m-hafnium oxide, Hf-site La next to O-site S (La$_{\mathrm{Hf}}$–S$_{\mathrm{O}}$), charge 0, spin 1/2, on the O site with 3 Hf at a mean 2.08 Å, about C1 symmetry, nucleus: Hf with 7 O at 2.05 to 2.26 Å and 1 S at 2.74 Å, 2.74 Å from the atom with the most spin; r2SCAN on HSE06 geometries (remark: this charge is never the stable one); net spin on the atom (in its Voronoi cell): -0.006 electrons